First-principles data

Calculations on CaHfSiO5 (space group C2/c) with DFT-r2SCAN (remark: doubtful) yield a harmonic average of the effective mass of holes over crystal directions of 1.298 mₑ. With rVV10, we obtain for Sn$_{3}$Ge$_{3}$Se$_{2}$Te$_{4}$ (space group Cm) (P = 1.5 GPa) a softest optical mode frequency at q = 0 (negative if unstable) of 41.51 cm⁻¹. With SOGGA11, we obtain for tetragonal SiS2 (space group I-42d) (+0.8% biaxial strain in the (110) plane) an E(ε) − E(0) of 0.308 meV per atom and an average in-plane normal stress (+ tensile, − compressive) of 0.398 GPa. Calculations on ordered AlP$_{0.25}$As$_{0.25}$Sb$_{0.5}$ (space group P-4m2) with DFT-r2SCAN yield a ρ of 3.744 g/cm^3, an avg. NN distance r$_{NN}$ of 2.507 Å, a unit-cell parameter a of 4.153 Å, a lattice parameter c of 11.76 Å and a mean bond length between the Al site and its 4 nearest neighbours of 2.547 Å. With DFT-HSE06, we obtain for ZrTiPd2Cu2In2 (space group P-4m2) a softest optical mode frequency at q = 0 (negative if unstable) of 40.18 cm⁻¹. With DFT-r2SCAN, we obtain for ordered Hg$_{0.4}$Zn$_{0.6}$S$_{0.8}$Se$_{0.2}$ (space group R3m) a softest optical mode frequency at q = 0 (negative if unstable) of 18.59 cm⁻¹ and a lattice thermal conductivity perpendicular to the c axis at 300 K of 1.589 W m-1 K-1. Calculations on TiO$_{3}$ (space group P6$_{3}$/mmc) with DFT-r2SCAN yield a D(E) averaged from about 0.2 eV below to about 0.2 eV above E$_{F}$ of 0.150 states/eV per atom. With DFT-PBEsol, we obtain for Sc$_{3}$Pd$_{2}$Zn$_{3}$ (space group P-62m) an elastic stiffness coefficient c$_{33}$ of 123.3 GPa, an elastic stiffness coefficient c$_{44}$ of 40.70 GPa, a Poisson's ratio (Voigt–Reuss–Hill average) of 0.340, an aggregate compressional wave velocity V$_{P}$ of 4.678 km s⁻¹, an aggregate shear-wave velocity V$_{S}$ of 2.305 km s⁻¹ and an elastic-constant Debye temperature T$_{D}$ of 296.4 K. With DFT-HSE06, we obtain for RbMgInF$_{4}$ (space group I4mm) a calculated bandgap of 4.1 eV. Calculations on Ca$_{2}$Zn$_{4}$B$_{4}$ON (space group Cmmm) with DFT-PBEsol yield a V/N of 12 Å^3/atom. With HISS, we obtain for MgLaYAl (space group F-43m) a calculated bandgap of 0.0 eV. With optB86b-vdW, we obtain for V$_{8}$Rh (space group I4/mmm) a D(E) averaged from about 0.2 eV below to about 0.2 eV above E$_{F}$ of 1.159 states/eV per atom. Calculations on MnAu$_{2}$Ga (space group Fm-3m) (uniaxially strained by +1.2% along [110]) with DFT-PBEsol (remark: doubtful: a reported test of magnetic order or of stability may not show what is said of it) yield an E(ε) − E(0) of -0.103 meV per atom. Calculations on LiSb$_{3}$O$_{4}$Cl$_{2}$ (space group Amm2) (under biaxial strain of +3% in the (100) plane, other dimensions fixed) with PBE0 yield a calculated bandgap of 3.6 eV. With DFT-r2SCAN, we obtain for TiMoCN (space group R-3m) (fixed TiNbCN cell) a D(E) averaged from about 0.2 eV below to about 0.2 eV above E$_{F}$ of 0.537 states/eV per atom. With rVV10, we obtain for NbSn3Se8 (space group P2/m) a softest optical mode frequency at q = 0 (negative if unstable) of -132.8 cm⁻¹.